First-principles data

PbAl2Te4 (#97) by SCAN → formation energy per atom -0.44 eV per atom
Ga7AlP3As5 (#8), +3% [001] uniaxial strain, lateral dimensions fixed by PBE → nearest-neighbor distance averaged over all atoms 2.442 Å, distance from arsenic to the closest atom in its first coordination shell 2.481 Å, d_max from As to its first coordination shell 2.539 Å
Co3Ni3Sn4TeS3 (#8), -1.6% strain applied along the [010] axis by r²SCAN → calculated band-gap energy 0.00 eV
Ta4CN (#147) by PBE+rVV10L (remark: doubtful: it includes the strain energy of another functional's geometry) → formation energy per atom -0.81 eV per atom
Mg3Mn3In2 (#5) by PBE → formation energy per atom 0.15 eV per atom
ZrC12 (#225), keeping the ZrB12 lattice by AM05 → DOS within ~0.4 eV of EF 0.493 states/eV per atom
SrSeO4 (F-43m), on the lattice of BaSeO4 by PBEsol (remark: doubtful) → direction-averaged hole mass mh (harmonic mean) 1.950 mₑ
Ag3Cu2NiSn2 (#25) by LDA → DOS within ~0.2 eV of EF 0.346 states/eV per atom
Li2NbOsO6 (#146), -1.6% (0001) biaxial strain by PBE (remark: doubtful) → DOS within ~0.2 eV of EF 0.365 states/eV per atom
In2AlAsSb2 (#119) by LDA → formation energy per atom -0.16 eV per atom
vanadium(V) oxide arsenate (#2) by r²SCANh → calculated direct band gap 2.486 eV
cubic lead titanium oxide (#221) by r²SCAN → calculated band-gap energy 1.94 eV
ordered Ge0.5Si0.5C (#115) by LDA → mean atomic volume 11.0 Å³/atom
AlBN2 (#115) by PET-MAD-S 1.6+D3(BJ) (machine-learned potential) → mean atomic volume 8.0 Å³/atom
PtCu4 (#71), +1.6% (001) biaxial strain by MACE-MPA-0 (machine-learned potential) → mean atomic volume 13.0 Å³/atom
Cs2K4Mn2O5 (#136) by r²SCAN → net spin moment 0.00 μB per atom